Computed values

r²SCAN predicts that Sc8As4S3 (C2/m) (remark: 100% if the elements aren't told apart) has a share of the equilibrium shape on its main form of face of 34 %.